* KLaRhH6 (space group Pmmm): r2SCAN+rVV10 highest plasma frequency 5.06 eV, ratio of the highest to the middle plasma frequency 4.2
* rhombohedral Zr<sub>4</sub>P<sub>3</sub>Te<sub>2</sub> (space group R-3m): r2SCAN+rVV10 energy above competing phases 73 meV/atom, cohesive energy 5.74 eV/atom, states at Fermi level 0.43 per eV per atom
* PbLuCuS3 (space group Cmcm): HSE net magnetic moment 0.00 μB/atom
* monoclinic potassium iodate (space group Pc): r2SCAN+rVV10 density 4.15 g/cm³, energy above competing phases -99 meV/atom, cohesive energy 3.23 eV/atom; vs measured: KIO3 (monoclinic): density = 3.93 g/cm³ (305 K)
* orthorhombic Y<sub>2</sub>RhGeH<sub>3</sub> (space group Amm2): r²SCAN density 6.21 g/cm³, energy above competing phases 139 meV/atom, cohesive energy 4.23 eV/atom, states at Fermi level 0.40 per eV per atom
* cubic MgPd<sub>2</sub>Ga (space group Fm-3m): r²SCAN share of sunlight that a flat surface absorbs 25 %, plasmonic quality −ε1/ε2 at 633 nm 2.00, reflectance at 633 nm 75 %, transmittance of daylight through a film 10 nm thick 60 %
* monoclinic LaThN<sub>2</sub>Br (space group P2/m): r2SCAN+rVV10 density 7.32 g/cm³, energy above competing phases -56 meV/atom, cohesive energy 6.41 eV/atom
* rhombohedral nickel diphosphide (space group R-3): r²SCAN computed band gap 0.32 eV; vs measured: NiP2 (C2/c): optical gap = 0.73 eV (298 K)
* tetragonal Ba<sub>3</sub>Sc<sub>2</sub>O<sub>6</sub> (space group I4/mmm): HSE computed band gap 3.42 eV
* orthorhombic SrCaSi (space group Pnma): r²SCAN lowest frequency by r2SCAN among the optical phonons at the zone's centre and the waves that double the cell 50 cm⁻¹
* tetragonal KLaRu<sub>4</sub>P<sub>4</sub> (space group P4/mmm): linear response in r2SCAN electron-phonon coupling λ 0.33
* orthorhombic K<sub>2</sub>SnO<sub>2</sub> (space group P2<sub>1</sub>2<sub>1</sub>2<sub>1</sub>): r2SCAN+rVV10 computed band gap 2.64 eV
* V<sub>2</sub>GaC MAX phase: GGA-PBEsol phonon-limited resistivity at 300 K along the best direction 15.04 μΩ cm, ratio of the highest to the lowest resistivity by direction 2.14, phonon-limited resistivity at 77 K by Ziman's formula 1.41 μΩ cm, rise of the phonon-limited resistivity with temperature at 300 K 0.44 % per K, Drude lifetime of the electrons at 300 K 16.8 fs, plasma energy in PBEsol 3.99 eV
* cubic LuRhPtSn (space group F-43m): r²SCAN density 13.62 g/cm³, energy above competing phases 98 meV/atom, cohesive energy 5.55 eV/atom, states at Fermi level 0.53 per eV per atom
* Ba2RhO4 (space group I4/mmm), wavelength: 633, thickness: 200: GGA-PBEsol contrast of the reflectance between polarisations at 633 nm 4 points
* orthorhombic CdMn<sub>2</sub>O<sub>3</sub> (space group Imm2): r2SCAN+U formation energy -1.71 eV/atom